DFT results

compound  space group  theory  G [GPa]  elastic modulus [GPa]
Ca3Cu4Sn4  Immm, #71  DFT-r2SCAN  35  88
CaAl12O19  P6_3mc, #186  DFT-r2SCAN  113  286
Sr4Ir6O19  I23, #197  DFT-r2SCAN  37  100
AlSiS  R-3m, #166  r²SCAN+rVV10  27  66
PdPtTe3  R-3m, #166  r²SCAN+rVV10  34  87
KN5  Pnma, #62  DFT-r2SCAN  8  20
Sr4Ag3Zn  Pmm2, #25  DFT-r2SCAN  13  35
Y5ZnTe4  I4/m, #87  DFT-r2SCAN  35  87
Ga4AlSb5  Imm2  r²SCAN+rVV10  34  85
AgCuZnSnTe4  I-4, #82  r²SCAN+rVV10  19  50
Na2Ga2Ge  Cmcm, #63  DFT-r2SCAN  18  46
Na2ZrS3  C2/m  r²SCAN+rVV10  33  82
Ba5Nb2O9(O2)  C2/c, #15  r²SCAN+rVV10  42  109
MgRh3O6  P2/m, #10  DFT-r2SCAN  75  200
Ta5Ga3B  P63/mcm  DFT-r2SCAN  141  345
ZrCuGe  Pnma, #62  DFT-r2SCAN  79  200